r²SCAN run on PdGa2 [Fm-3m, No. 225] finished: calculated density = 7.868 g/cm³, mean NN distance = 2.564 angstrom, lattice parameter a = 5.921 angstrom, average distance from the Ga site to its 4 nearest neighbors = 2.564 angstrom
HSE06 run on RuLiZn2 [Fm-3m, No. 225] finished: volume per atom = 13 Å^3/atom
r2SCAN+D3(BJ) run on VO2 [P6_3/mmc, No. 194] finished: calculated density = 4.470 g/cm³, mean NN distance = 1.932 angstrom, lattice parameter a = 2.719 angstrom, c lattice constant = 9.626 angstrom, average distance from the O site to its 3 nearest neighbors = 1.932 angstrom [expt.: VO2 (monoclinic, P21/c): density = 4.65 g/cm³ (X-ray density)]
r²SCAN run on CuHg2InS4 [Cm, No. 8] finished: bulk modulus K = 61 GPa
HSE06 run on SrAg2S2 [I4_1/amd, No. 141] finished: formation enthalpy = -1.0 eV per atom
HSE06 run on Ca2ScBiO6 [R-3] finished: formation enthalpy = -2.5 eV per atom
PET-MAD-S 1.6 (machine-learned potential) run on In2AlNP2 [P3m1, No. 156] (remark: without LO-TO splitting) finished: highest optical phonon frequency at Γ = 692 cm-1
HISS run on V2O5 [P-1, No. 2], external pressure of 6 GPa finished: highest zone-center phonon frequency of the computed cell = 1128 cm-1